* monoclinic HfO2 (P21/c), Co on Hf's site, net spin 2 μB at charge +1 and 3 μB at charge 0, in a metastable form at charge 0: HISS (remark: the same atoms are lower as another defect; the spin is unsure; a lower electronic state was found; this method missed its lab check) (+/0) level relative to the valence band maximum 0.92 eV, donor ionization energy (+/0) 5.66 eV
* 4H-silicon carbide, point defect Au<sub>Si</sub>, at a hexagonal (h) Si lattice site, total spin moment 1 μB in the -2 charge state and 0 μB in the -3 charge state: HSE (2-/3-) level relative to the valence band maximum 2.67 eV, (2-/3-) level's depth below the conduction band minimum 0.48 eV